{"compound": "YCuOSe", "space_group": "P4/nmm", "system": "(100) surface, 5.8 Å film", "method": "r2SCAN meta-GGA", "calculated minimum direct energy gap [eV]": 0.724, "experiment": "bulk YCuOSe (tetragonal, P4/nmm): optical gap 2.58 eV (powder, direct, diffuse reflection)"}
{"compound": "Ti4IrAu", "space_group": "P4/mmm, No. 123", "system": "Cu on the Ir site, substituted fraction x = 1/4", "method": "r2SCAN meta-GGA", "electronic density of states near the Fermi level (within about 0.4 eV) [states/eV per atom]": 0.557}
{"compound": "Nb5V", "space_group": "C2/m, No. 12", "system": "Mo on the Nb site (site 3 of 3), substituted fraction x = 1/20", "method": "DFT (PBEsol)", "lattice parameter a [Å]": 4.579, "b [Å]": 13.58, "length of lattice vector c [Å]": 3.223, "average nearest-neighbor distance at the 14-coordinate dopant site [Å]": 2.969, "change in average atomic volume [%]": -0.644}
{"compound": "TaSe4", "space_group": "C2/c, No. 15", "system": "neutral Se-on-Ta antisite, supercell of 30 atoms, under selenium-rich conditions", "method": "r2SCAN meta-GGA", "ΔE_f [eV]": 2.5}
{"compound": "Ca2Zn3Al(010) surface", "space_group": "Cm, No. 8", "system": "4.5 Å thick film", "method": "r2SCAN meta-GGA", "calculated band gap [eV]": 0.0}
{"compound": "Cr3Si-type Mo3Sn", "system": "Ti on the Sn site, substituted fraction x = 1/8", "method": "r2SCAN meta-GGA", "lattice parameter a [Å]": 5.086, "average nearest-neighbor distance at the 12-coordinate dopant site [Å]": 2.803, "change in average atomic volume [%]": -0.420}
{"compound": "C40 TaGe2", "space_group": "P6422", "system": "(0001) surface, 6.7 Å film", "method": "r2SCAN meta-GGA", "⟨d_NN⟩ [Å]": 2.630, "z_max − z_min of the slab's atomic positions [Å]": 4.876, "min. internuclear distance [Å]": 2.570}
{"compound": "CaYAl2Si2", "space_group": "C2/m, No. 12", "method": "DFT (PBEsol)", "Debye temperature (elastic) [K]": 482.4}